Computed values

Bi2Cd4O [#139] | DFT (PBEsol) | ΔH_f: -0.13 eV per atom